DFT results

wurtzite AlN (P6₃mc), Mg at an interstitial site, neutral, 1e20 defects/cm³, averaged over directions / r2SCAN + T-matrix and Boltzmann transport (remark: this method missed its lab check) / relative lowering of the 300 K lattice thermal conductivity 64 % / increase in thermal resistivity at 300 K 5.2 m K/kW